With r²SCAN on HSE06 geometries, we obtain for N on O's site next to Sr on Hf's site in HfO2 [Pca21] (charge 0, spin 1/2, on the O site with 3 Hf at a mean 2.10 Å, about C1 symmetry, nucleus: Hf with 7 O at 2.02 to 2.34 Å, 2.97 Å from the atom with the most spin) (remark: the electron may be partly the host's own) a Voronoi spin population of the atom of 0.009 electrons. Calculations on a complex of a Sc-for-Si substitution and a Sc-for-Si substitution in 4H-SiC (4H polytype, charge -1, spin 1/2, on the quasi-cubic site of Si and the quasi-cubic site of Si, about C1 symmetry, nucleus: Sc with 4 C at 2.09 to 2.13 Å, part of the defect, 2.12 Å from the atom with the most spin) with DD-PBE0 on HSE06 geometries yield a Voronoi spin population of the atom of 0.041 electrons.